When aqueous-phase scission of the silicon–nitrogen bond in Si(CH$_3$)(OH)$_2$-NHSiH$_3$ (a molecular model for SiCN) by the H$_2$F$_3$⁻ ion (extra explicit waters: 3, etchant: 1 M, mechanism: associative) is calculated with r²SCAN-D4/SMD//B3LYP-D4 (remark: this method missed its lab check; the change with temperature is unreliable; ωB97M-V's Si-N barriers are far below those from measured etch rates), the log10 of the per-bond transition state theory rate in s⁻¹ at 80 °C in 1 M etchant is 3.8. When the wet-etch step in which H$_3$PO$_4$ in water breaks the Si-O bond of the SiO$_2$ cluster model Si(OSiH$_3$)(OH)$_2$-OSiH$_3$ (extra explicit waters: 4, etchant: 1 M, mechanism: associative) is calculated with r²SCAN-D4/SMD//B3LYP-D4 (remark: this method missed its lab check; the change with temperature is unreliable), the log10 of the per-bond transition state theory rate in s⁻¹ at 80 °C in 1 M etchant is 1.2 and the log10 of the per-bond transition state theory rate in s⁻¹ at 160 °C in 1 M etchant is 1.3.